{"compound": "monoclinic P4 Zr7", "space_group": "C2/m", "method": "PBEsol", "SC gap [meV]": 0.034, "superconducting London penetration depth [nm]": 110, "coherence length in the superconducting state [nm]": 980, "γ (with electron-phonon mass enhancement) [mJ/(K² mol of formula units)]": 21, "spin-summed density of states at the Fermi energy [per eV per atom]": 0.59, "Drude plasma frequency [eV]": 2.0}
{"compound": "orthorhombic Ba1 Cu1 Se3 Y1", "space_group": "Cmcm", "system": "hole carriers", "method": "HSE06 + SOC", "thermoelectric power (TEP) at 900 K with doping of 1e+18 per cubic centimetre [uV/K]": 635, "thermoelectric power (TEP) at 900 K with doping of 1e+19 per cubic centimetre [uV/K]": 438, "thermoelectric power (TEP) at 900 K with doping of 1e+20 per cubic centimetre [uV/K]": 250, "thermoelectric power (TEP) at 900 K with doping of 1e+21 per cubic centimetre [uV/K]": 98}
{"compound": "D03 Fe3Co", "space_group": "Fm-3m", "method": "r²SCAN", "centroid of the Fe-projected phonon DOS [cm-1]": 235, "centroid of the Co-projected phonon DOS [cm-1]": 227}
{"compound": "monoclinic trititanium pentoxide", "space_group": "C2/m", "system": "calculated at 600 K", "method": "r2SCAN+U", "phonon frequency below which 50% of the heat is carried for a grain size of 100 nm [cm-1]": 115, "phonon frequency below which 90% of the heat is carried for a grain size of 100 nm [cm-1]": 376}
{"compound": "NaAlMo2O8", "space_group": "C2/c", "system": "at 300 K", "method": "r²SCAN", "lattice thermal conductivity κL [W/(m·K)]": 1.7, "lattice thermal conductivity κ_pure of isotopically pure material [W/(m·K)]": 1.7, "lattice thermal conductivity at a grain size of 100 nm [W/(m·K)]": 1.6, "lattice thermal diffusivity αL [mm²/s]": 0.80, "CV per unit volume [MJ/(m³ K)]": 2.16, "anharmonic phonon linewidth as a percentage of phonon frequency (weighted by heat capacity)": 4.3}
{"compound": "ZnSnTeO6", "space_group": "P321", "system": "at 300 K", "method": "r²SCAN", "intragranular κ_lat along the a axis (grain size 100 nm) [W/(m·K)]": 3.4, "lattice thermal conductivity along the b axis within a single 100 nm grain [W/(m·K)]": 3.4, "intragranular κ_lat along the c axis (grain size 100 nm) [W/(m·K)]": 3.6}
{"compound": "α-SrSiO3", "space_group": "C2/c", "method": "r²SCAN", "phonon free energy Fph(50 K) [meV/atom]": 80, "phonon free energy Fph(100 K) [meV/atom]": 79, "phonon free energy Fph(200 K) [meV/atom]": 70, "phonon free energy Fph(298 K) [meV/atom]": 53, "phonon free energy Fph(600 K) [meV/atom]": -30, "phonon free energy Fph(1000 K) [meV/atom]": -192}
{"compound": "rhombohedral Al1 C2 K1 O6", "space_group": "R-3", "method": "r²SCAN", "max. phonon frequency [cm-1]": 1606, "frequency of the highest longitudinal optical (LO) mode at the Γ point [cm-1]": 1606, "average phonon frequency ⟨ω⟩ [cm-1]": 591, "θD (from mean phonon frequency) [K]": 1134, "largest phonon band gap [cm-1]": 277, "zero-point vibrational energy (ZPVE) [meV/atom]": 109.9}
{"compound": "La2Mo2O9", "space_group": "P1", "method": "r²SCAN", "remark": "signs depend on the cell's orientation", "piezoelectric stress coefficient e11 [C m⁻²]": -0.88, "piezoelectric stress coefficient e12 [C m⁻²]": -0.48, "piezoelectric stress coefficient e13 [C m⁻²]": -0.29, "piezoelectric stress coefficient e14 [C m⁻²]": -0.08, "piezoelectric stress coefficient e15 [C m⁻²]": -0.49, "piezoelectric stress coefficient e16 [C m⁻²]": -0.11}
{"compound": "CuZn2GaS4", "space_group": "I-42m", "system": "holes", "method": "r2SCAN + SOC", "thermoelectric power (TEP) at 900 K with doping of 1e+18 per cubic centimetre [uV/K]": 788, "thermoelectric power (TEP) at 900 K with doping of 1e+19 per cubic centimetre [uV/K]": 590, "thermoelectric power (TEP) at 900 K with doping of 1e+20 per cubic centimetre [uV/K]": 393, "thermoelectric power (TEP) at 900 K with doping of 1e+21 per cubic centimetre [uV/K]": 204}
{"compound": "tetragonal As1 Ca4 O1 Sb1", "space_group": "I4mm", "method": "r²SCAN", "maximum e33 over all directions [C m⁻²]": 0.88, "max. longitudinal piezo coefficient d [pC/N]": 11.4, "maximum shear piezoelectric coefficient d [pC/N]": 10.6, "magnitude of dh [pC/N]": 6.6, "effective g33 along the optimum direction [mV m/N]": 78.3, "(k_t²)_max [%]": 6.0}
{"compound": "Ba2TbNbO6", "space_group": "I4/m", "system": "electrons", "method": "r2SCAN + SOC", "thermoelectric power (TEP) at room temperature with doping of 1e+18 per cubic centimetre [uV/K]": -655, "thermoelectric power (TEP) at room temperature with doping of 1e+19 per cubic centimetre [uV/K]": -456, "thermoelectric power (TEP) at room temperature with doping of 1e+20 per cubic centimetre [uV/K]": -260, "thermoelectric power (TEP) at room temperature with doping of 1e+21 per cubic centimetre [uV/K]": -89}
{"compound": "monoclinic Ag1 Rh1 S2", "space_group": "P21/m", "method": "r2SCAN + SOC", "remark": "The undoped crystal's own electrons and holes change the coefficient by 10 μV/K or more up to 10¹⁸ per cm³ at 600 K and up to 10¹⁹ at 900 K, and the second set's often at heavier doping and lower temperature too. Those values, of which some even have their sign reversed, hang on the gap, and on giving electrons and holes the same relaxation time. r2SCAN usually makes a gap too narrow. HSE06 gives these bands a gap of 1.62 eV", "intrinsic thermopower along the most conductive direction at 600 K [uV/K]": -516, "intrinsic thermopower along the most conductive direction at 900 K [uV/K]": -385, "thermoelectric power of the undoped crystal along its second-best conducting axis at 600 K [uV/K]": -542, "thermoelectric power of the undoped crystal along its second-best conducting axis at 900 K [uV/K]": -384, "Seebeck coeff. (intrinsic, 3rd most conductive direction, 600 K) [uV/K]": -560, "Seebeck coeff. (intrinsic, 3rd most conductive direction, 900 K) [uV/K]": -394}
{"compound": "orthorhombic Y211", "space_group": "Pnma", "method": "r²SCAN", "remark": "without LO-TO splitting", "top zone-centre optical mode [cm-1]": 603}
{"compound": "monoclinic Ba1 La2 O7 W1", "space_group": "P21/c", "system": "calculated at 600 K", "method": "r²SCAN", "phonon thermal conductivity along the a axis [W/(m·K)]": 1.4, "lattice thermal conductivity κl in the b direction [W/(m·K)]": 1.5, "lattice part of the thermal conductivity along c [W/(m·K)]": 1.5}
{"compound": "Li4TaNb3O12", "space_group": "R3", "method": "r²SCAN", "rms vibrational amplitude of lithium along a single axis at T = 298 K [Å]": 0.120, "rms vibrational amplitude of tantalum along a single axis at T = 298 K [Å]": 0.058, "rms vibrational amplitude of niobium along a single axis at T = 298 K [Å]": 0.060, "rms vibrational amplitude of oxygen along a single axis at T = 298 K [Å]": 0.079}